PBEsol on HSE06 geometries run on monoclinic hafnium(IV) oxide, N(O)–Li(i) pair, charge +1, spin 1/2, on the O site with 3 Hf at a mean 2.08 Å, about C1 symmetry, nucleus: Hf with 6 O at 2.03 to 2.25 Å and 1 N at 2.22 Å, 2.22 Å from the atom with the most spin (remark: this charge is never the stable one) finished: net spin on the atom (in its Voronoi cell) = -0.002 electrons